DFT results

| Compound | Case | Method | Remark | Result |
|---|---|---|---|---|
| a free-standing (111) film of 3 cation layers cut from polar orthorhombic (Pca21) ZrO2 | polar axis c, with 1 × (F⁻ added on the positive face and O replaced by F on the negative face) per 46 Å² cell | LDA on r2SCAN+rVV10 geometries | not checked against measurements | γ_surf (mean of both faces, relative to the crystal and free HF and H2O at 0 K) 0.96 J m-2; energy with respect to the bulk monoclinic (P21/c) phase and isolated HF and H2O molecules at 0 K 497.0 meV per cation; bulk energy of the parent phase with respect to monoclinic P21/c bulk 40.1 meV per cation; reaction energy ΔEr of the bare film with HF, releasing H2O, per pair of charges placed on the faces (negative if exothermic) -2.863 eV; E_vac(P+ face) − E_vac(P− face) 0.29 eV |
| a free-standing (100) film of 6 cation layers cut from non-polar orthorhombic (Pbcn) HfO2 | indexed on a 4.9 × 5.7 × 5.2 Å cell, with 2 H2O taken up on each face per 30 Å² cell | r2SCAN on r2SCAN+rVV10 geometries | the same calculation in r2SCAN+rVV10 missed its lab check | γ_surf (mean of both faces, relative to the crystal and free H2O at 0 K) -0.08 J m-2; energy of adsorption on the initially bare film, per H2O (negative when energetically favoured) -2.036 eV |